Within r2SCAN meta-GGA, Hf3Cu4Si2 (P-62m) is found to have an imaginary part of the interband dielectric function at 3 eV of 16 and an imaginary part of the interband dielectric function at 5 eV of 10.
Within r2SCAN meta-GGA, Ga₃Zr₁₀Sb₃ (No. 189) is found to have an imaginary part of the interband dielectric function at 0.5 eV of 41, an imaginary part of the interband dielectric function at 0.75 eV of 34, an imaginary part of the interband dielectric function at 1 eV of 27, an imaginary part of the interband dielectric function at 1.25 eV of 26, an imaginary part of the interband dielectric function at 1.5 eV of 26 and an imaginary part of the interband dielectric function at 2 eV of 22.